Calculated properties

amorphous In-Ga-Zn oxide (In:Ga:Zn = 5:1:6), O atom (bonded to 2 In and 1 Zn; 3.57 Å from the defect) at an O vacancy (charge +2; the missing O was bonded to 1 In and 3 Zn; nearest metals Zn at 2.2 Å, In at 2.3 Å, Zn at 2.3 Å, Zn at 2.9 Å and Zn at 3.7 Å)
functional: r2SCAN
remark: not checked against measurements; a learned potential made the glass; includes a lasting rearrangement of the glass; without the cell's charged background, about 0.2 eV higher per unit of positive charge; with the core hole its sign may differ
initial-state O 1s binding-energy shift (relative to its element's mean in the defect-free film): 0.30 eV
initial-state O 1s binding-energy shift (relative to the same atom without the defect): 0.35 eV